In2 N4 Sc1 Y1 (P2/m, #10) by PBEsol → computed bandgap energy 1.85 eV
Ge1 O4 Si1 (C222<sub>1</sub>, #20) by HSE06@PBE → computed bandgap energy 6.12 eV
Al2 Mg1 (P-3m1, #164), neutral interstitial Mg (Mg<sub>i</sub>), cell size N<sub>atoms</sub> = 24 by PBEsol → electronic DOS in a window of about ±0.4 eV centered on the Fermi energy 0.397 states/eV per atom
N5 Sc4 Y1 (C2/m, #12), O atom occupying a N lattice site (ON) (next to 6 Sc), substitution level 1/15 by WC → computed E<sub>LUMO</sub> − E<sub>HOMO</sub> 0.000 eV